DFT results

Within r2SCAN, CaTiWO6 [P-31c, #163] is found to have a bulk modulus of 117 GPa.

Within r²SCAN shifted to the HSE06 gap, Y(CH3ON)2(HCO2)3 [C2, #5] is found to have an onset of direct absorption at 1 per μm of 6.51 eV, a calculated onset above band gap of 0.06 eV, an onset of direct absorption at 10 per μm of 6.79 eV, a direct absorption at 589 nm of 0.00 per μm and an efficiency of an ideal solar cell 0.5 μm thick by direct absorption of 0.0 %.